According to r2SCAN and HSE06, Cu1 O4 Y2 (Cmce, #64) has a vibrational frequency with the highest IR intensity of 341 cm^-1, an intensity of the strongest infrared line of 1063 km/mol, a sum of IR intensities of 5275 km/mol and a wavenumber of the highest-lying longitudinal polar phonon of 651 cm^-1.
At the r2SCAN+U and HSE06 level, Cr1 Mo1 O7 V1 (P-1, #2) shows a vibrational frequency with the highest IR intensity of 798 cm^-1, an intensity of the strongest infrared line of 3170 km/mol, a sum of IR intensities of 11620 km/mol and a wavenumber of the highest-lying longitudinal polar phonon of 1041 cm^-1.
According to r2SCAN and HSE06, Au1 B1 F5 (P4/n, #85) has a vibrational frequency with the highest IR intensity of 1016 cm^-1, an intensity of the strongest infrared line of 1924 km/mol, a sum of IR intensities of 3226 km/mol and a wavenumber of the highest-lying longitudinal polar phonon of 1129 cm^-1.
At the r2SCAN level, B4 Ga3 La1 O12 (R32, #155) shows a vibrational frequency with the highest IR intensity of 1204 cm^-1, an intensity of the strongest infrared line of 5423 km/mol, a sum of IR intensities of 17886 km/mol and a wavenumber of the highest-lying longitudinal polar phonon of 1446 cm^-1.
According to r2SCAN+U and HSE06, Ni7(TeO3)6Cl2 (R-3) has a vibrational frequency with the highest IR intensity of 668 cm^-1, an intensity of the strongest infrared line of 3530 km/mol, a sum of IR intensities of 16520 km/mol and a wavenumber of the highest-lying longitudinal polar phonon of 806 cm^-1.
At the r2SCAN and HSE06 level, Ca1 Cu1 O3 Sr1 (C2/m, #12) shows a vibrational frequency with the highest IR intensity of 599 cm^-1, an intensity of the strongest infrared line of 528 km/mol, a sum of IR intensities of 3430 km/mol and a wavenumber of the highest-lying longitudinal polar phonon of 675 cm^-1.
At the r2SCAN level, Ga1 O3 P1 Se1 (P1, #1) shows a vibrational frequency with the highest IR intensity of 1058 cm^-1, an intensity of the strongest infrared line of 1057 km/mol, a sum of IR intensities of 4371 km/mol and a wavenumber of the highest-lying longitudinal polar phonon of 1140 cm^-1.
According to r2SCAN+U and HSE06, Mn1 O9 S3 (Cc, #9) has a vibrational frequency with the highest IR intensity of 1282 cm^-1, an intensity of the strongest infrared line of 1133 km/mol, a sum of IR intensities of 7179 km/mol and a wavenumber of the highest-lying longitudinal polar phonon of 1369 cm^-1.
According to r2SCAN+rVV10 and r2SCAN, C9H7BrCuN3O2 (P-1, #2) has a vibrational frequency with the highest IR intensity of 2858 cm^-1, an intensity of the strongest infrared line of 7416 km/mol, a sum of IR intensities of 13526 km/mol and a wavenumber of the highest-lying longitudinal polar phonon of 3249 cm^-1.
According to r2SCAN and HSE06, Al1 O8 Ru1 Sr4 (Cmmm, #65) has a vibrational frequency with the highest IR intensity of 353 cm^-1, an intensity of the strongest infrared line of 2191 km/mol, a sum of IR intensities of 13740 km/mol and a wavenumber of the highest-lying longitudinal polar phonon of 755 cm^-1.
According to r2SCAN, Ca5ZnO6 (C2/m) has a vibrational frequency with the highest IR intensity of 266 cm^-1, an intensity of the strongest infrared line of 1590 km/mol, a sum of IR intensities of 8370 km/mol and a wavenumber of the highest-lying longitudinal polar phonon of 575 cm^-1.
According to r2SCAN+rVV10 and r2SCAN, Ba1 Ca1 Se2 (R-3m, #166) has a vibrational frequency with the highest IR intensity of 158 cm^-1, an intensity of the strongest infrared line of 590 km/mol, a sum of IR intensities of 991 km/mol and a wavenumber of the highest-lying longitudinal polar phonon of 243 cm^-1.
At the r2SCAN level, GaSiO3 (P-31m) shows a vibrational frequency with the highest IR intensity of 624 cm^-1, an intensity of the strongest infrared line of 2704 km/mol, a sum of IR intensities of 4229 km/mol and a wavenumber of the highest-lying longitudinal polar phonon of 942 cm^-1.
According to r2SCAN+rVV10 and r2SCAN, Al1 Se3 Y1 (Pm, #6) has a vibrational frequency with the highest IR intensity of 170 cm^-1, an intensity of the strongest infrared line of 352 km/mol, a sum of IR intensities of 1535 km/mol and a wavenumber of the highest-lying longitudinal polar phonon of 426 cm^-1.
According to r2SCAN, rubidium silicofluoride (Rb2SiF6) (Fm-3m, #225) has a vibrational frequency with the highest IR intensity of 726 cm^-1, an intensity of the strongest infrared line of 1542 km/mol, a sum of IR intensities of 2022 km/mol and a wavenumber of the highest-lying longitudinal polar phonon of 791 cm^-1.
According to r2SCAN+rVV10 and r2SCAN, CdCON2H4Cl2 (P-1, #2) has a vibrational frequency with the highest IR intensity of 3427 cm^-1, an intensity of the strongest infrared line of 1021 km/mol, a sum of IR intensities of 5821 km/mol and a wavenumber of the highest-lying longitudinal polar phonon of 3635 cm^-1.
At the r2SCAN level, double perovskite Ba2MgMoO6 shows a vibrational frequency with the highest IR intensity of 285 cm^-1, an intensity of the strongest infrared line of 5612 km/mol, a sum of IR intensities of 10635 km/mol and a wavenumber of the highest-lying longitudinal polar phonon of 703 cm^-1.
According to r2SCAN and HSE06, Cu2 Mg1 O8 P2 (P1, #1) has a vibrational frequency with the highest IR intensity of 988 cm^-1, an intensity of the strongest infrared line of 1291 km/mol, a sum of IR intensities of 8782 km/mol and a wavenumber of the highest-lying longitudinal polar phonon of 1203 cm^-1.
According to r2SCAN, Hf3SnO8 (P2) has a vibrational frequency with the highest IR intensity of 504 cm^-1, an intensity of the strongest infrared line of 2059 km/mol, a sum of IR intensities of 12826 km/mol and a wavenumber of the highest-lying longitudinal polar phonon of 774 cm^-1.
At the r2SCAN+rVV10 and r2SCAN level, Ag2 Ga1 Sb1 Se4 (I-4, #82) shows a vibrational frequency with the highest IR intensity of 226 cm^-1, an intensity of the strongest infrared line of 354 km/mol, a sum of IR intensities of 1593 km/mol and a wavenumber of the highest-lying longitudinal polar phonon of 244 cm^-1.
According to r2SCAN+U and HSE06, Co2 O11 Se2 V2 (P2_1/m, #11) has a vibrational frequency with the highest IR intensity of 527 cm^-1, an intensity of the strongest infrared line of 2940 km/mol, a sum of IR intensities of 13514 km/mol and a wavenumber of the highest-lying longitudinal polar phonon of 986 cm^-1.
At the r2SCAN+rVV10 and r2SCAN level, AlSe (P63mc) shows a vibrational frequency with the highest IR intensity of 298 cm^-1, an intensity of the strongest infrared line of 334 km/mol, a sum of IR intensities of 464 km/mol and a wavenumber of the highest-lying longitudinal polar phonon of 461 cm^-1.
At the r2SCAN level, barium titanium germanate (Ba2TiGe2O8) (P4bm, #100) shows a vibrational frequency with the highest IR intensity of 743 cm^-1, an intensity of the strongest infrared line of 1776 km/mol, a sum of IR intensities of 8785 km/mol and a wavenumber of the highest-lying longitudinal polar phonon of 935 cm^-1.
According to r2SCAN+rVV10 and r2SCAN, As1 In3 P2 (Cc, #9) has a vibrational frequency with the highest IR intensity of 299 cm^-1, an intensity of the strongest infrared line of 441 km/mol, a sum of IR intensities of 2094 km/mol and a wavenumber of the highest-lying longitudinal polar phonon of 340 cm^-1.